{"formula": "ordered Ga0.5Al0.5P", "sg": "P2_1/m", "xc": "r²SCAN", "lattice constant a [Å]": 6.671, "lattice constant b [Å]": 3.853, "lattice constant c [Å]": 6.823}
{"formula": "MgSnGe2O7", "sg": "C2", "case": "S_O defect (site 3 of 4), 7.14% S", "xc": "HSE06", "remark": "doubtful: the cell's symmetry or starting geometry may have kept it from a lower structure", "lattice constant a [Å]": 6.878, "lattice constant b [Å]": 8.531, "lattice constant c [Å]": 4.938, "mean distance from the doped site to its 2 nearest neighbours [Å]": 2.187, "change in volume per atom [%]": 4.325}